Simulation summary

Within r²SCAN, O at a Σ = 13 (431)[1̄11] symmetric tilt GB in body-centred cubic Mo (one solute atom per 1.01 nm²) (remark: only its sign was checked against measurements) is found to have a change in Griffith work of interfacial separation per solute atom (Rice-Wang, negative if embrittling), solute kept at the site where cleavage finds it of -1.82 eV and a W_sep(segregated) − W_sep(clean), as-cleaved solute position of -0.29 J/m².
Cl at the Σ7 (21-30)[0001] symmetric tilt grain boundary in hcp Ru (one solute atom per 0.61 nm²) was studied in RPBE (remark: only its sign in r2SCAN was checked against measurements; the host has moments that may be an artifact), where its change in Griffith work of interfacial separation per solute atom (Rice-Wang, negative if embrittling), solute kept at the site where cleavage finds it equals -4.38 eV.